DFT results

| compound | space group | method | result |
|---|---|---|---|
| YV5Co3 | Pmm2, #25 | r2SCAN | maximum magnetic moment on an individual atom 1.66 μ_B; volume magnetization μ_0M 0.07 T; magnitude of the spin polarization at the Fermi level 1 %; ferromagnetic stabilization energy relative to the lowest competing magnetic order -10 meV per magnetic atom |
| Sc2IrO5 | C2/c | r2SCAN | maximum magnetic moment on an individual atom 0.32 μ_B; volume magnetization μ_0M 0.00 T; ferromagnetic stabilization energy relative to the lowest competing magnetic order -22 meV per magnetic atom |
| Ca2Fe2TaN5 | Cmc21, #36 | r2SCAN | maximum magnetic moment on an individual atom 3.18 μ_B; ferromagnetic stabilization energy relative to the lowest competing magnetic order -608 meV per magnetic atom |
| Ti2RuO6 | P21/c, #14 | r2SCAN+U | maximum magnetic moment on an individual atom 1.14 μ_B; volume magnetization μ_0M 0.00 T; ferromagnetic stabilization energy relative to the lowest competing magnetic order -101 meV per magnetic atom |